Formula	Space group	System	Theory	Remark	Result
NpMn2Ge2	I4/mmm	-	HSE12s	not the ground state	DOS within ~0.2 eV of EF 0.279 states/eV per atom; spin polarisation of the electronic states near the Fermi level -4.39 %; largest atomic spin magnetic moment 4.288 μ_B
MoB	I4_1/amd	+3% [001] uniaxial strain	vdW-DF2	-	DOS within ~0.2 eV of EF 0.405 states/eV per atom; ΔE vs. the undeformed cell 10.26 meV atom⁻¹; stress along the uniaxial loading direction (positive for tension) 9.678 GPa
Fe3Ni7	C2/m	-	DFT (PBEsol)	doubtful: the average over energy may be far from the value at the Fermi level itself, and can even change the other way	DOS within ~0.2 eV of EF 0.846 states/eV per atom
Ta3Nb2W3	Immm	-	HISS	-	DOS within ~0.2 eV of EF 0.690 states/eV per atom
LaIr2Sn2	I4/mmm	-	rev-vdW-DF2	-	DOS within ~0.2 eV of EF 0.461 states/eV per atom
Al2GaP2As	I4mm	(110) in-plane biaxial strain of +1.5%, no out-of-plane cell relaxation	r2SCAN meta-GGA	-	DOS within ~0.2 eV of EF 0.403 states/eV per atom; ΔE vs. the undeformed cell 5.185 meV atom⁻¹; avg. in-plane stress (+ = tension) 3.198 GPa
Ge3Si4C3	R3m	at 3 gigapascals	DFT (PBEsol)	-	DOS within ~0.2 eV of EF 0.186 states/eV per atom
Ca2PdCuP2	P-6m2	+2% biaxial strain in the (0001) plane	OFR2	-	DOS within ~0.2 eV of EF 0.309 states/eV per atom; ΔE vs. the undeformed cell 10.55 meV atom⁻¹; avg. in-plane stress (+ = tension) 4.545 GPa